crystal & space group & case & theory & remark & result \\
\hline
Pb$_{6}$HfO$_{8}$ & #225 & - & evGW0@r2SCAN & - & theoretical minimum direct band gap 0.333 eV \\
Zr$_{2}$Nb$_{4}$C$_{3}$ & #164 & - & r2SCAN+SOC & - & enthalpy of formation -0.62 eV per atom \\
ZnSiAs$_{2}$ & #160 & at a pressure of 4.5 GPa & PET-OMat-S (machine-learned potential) & - & softest optical mode frequency at q = 0 (negative if unstable) 49.47 cm^-1 \\
Zr3Pd4Sb4 & I-42m & - & r²SCAN & doubtful & direction-averaged hole mass m$_{h}$ (harmonic mean) 0.437 m0 \\
Ga3ScO6 & R-3 & - & LDA & - & enthalpy of formation -2.54 eV per atom \\
NiB$_{4}$ & #166 & (0001) biaxial strain, ε = +1% & MACE-MPA-0 (machine-learned potential) & - & strain energy per atom 1.632 meV/atom; ⟨σ$_{∥}$⟩ (tension positive) 3.558 GPa \\
CaSnSeO$_{6}$ & #149 & - & r2SCANh & - & theoretical energy gap 3.88 eV \\
CaCu$_{4}$In & #216 & - & LAK & - & theoretical energy gap 0.00 eV \\
La2Al3Sn & Pmm2 & - & HSE06 & - & average volume per atom 26.0 Å^3/atom \\
Ga$_{3}$Al$_{3}$P$_{4}$As$_{2}$ & #25 & - & vdW-DF-C09 & doubtful: it includes the strain energy of another functional's geometry & enthalpy of formation -0.45 eV per atom \\
Nb8Ag & I4/mmm & -0.5% biaxial strain in the (001) plane & PET-OMat-S (machine-learned potential) & without LO-TO splitting & maximum zone-center phonon frequency (no LO-TO splitting) 213 cm^-1 \\
Hg$_{4}$Se$_{3}$Te & #160 & - & LDA & without LO-TO splitting & maximum zone-center phonon frequency (no LO-TO splitting) 181 cm^-1 \\